First-principles data

VNb₄Ta₃N₈ (Cm, No. 8) / RPBE / density of states within about 0.4 eV of the Fermi level 0.122 states/eV per atom
Ni₂KSe₂(100) (I4/mmm, No. 139), slab thickness = 5.8 Å / PBEsol / work function 3.79 eV
La₈O₄Se₃S₅ (P1, No. 1) / PBEsol / mean distance from S to its 4 nearest neighbours 2.951 Å
TiN(001), slab thickness = 6.3 Å / r²SCAN / work function 2.66 eV [lab value: TiN (Fm-3m): work function = 4.6 eV]